Calculated properties

Co-Ir compound Co₅Ir (space group C2/m, #12) by r²SCAN → compression modulus 218 GPa
cesium lithium fluoride Cs₂LiF₃ (space group C2/m, #12) by r²SCAN + spin-orbit coupling → magnitude of the valence-band spin splitting 0.00 meV, valence-band spin-splitting coefficient α 0.00 eV Å, CB spin splitting 0.00 meV, conduction-band spin-splitting coefficient α 0.00 eV Å
Sr8AsP3Cl4 (space group R-3m) by r²SCAN+rVV10 → electron DOS mass m_de 1.1 m_0, effective DOS N_c (T = 300 K) 2.9e+19 cm^-3, gap to the next-higher conduction band 0.00 eV, hole effective mass 2.9 m_0, hole density-of-states effective mass 4.6 m_0, valence-band effective DOS at 300 K 2.5e+20 cm^-3
barium calcium molybdenum oxide Ba₃CaMo₂O₉ (space group C2, #5) by r²SCAN+U → d ln M/d ln V 0.52, modulus of hydrostatic compression 118 GPa